{"formula": "Rb2ScAlF4Cl4", "sg": "I4/mmm", "xc": "LDA", "longitudinal speed of sound in a polycrystal [km/s]": 5.640, "transverse speed of sound in a polycrystal [km/s]": 3.193, "elastic Debye temperature [K]": 390.0}